* Cs₂SnBrCl₅ (space group I4mm, tetragonal): r2SCAN shear modulus 6 GPa, Young's modulus 16 GPa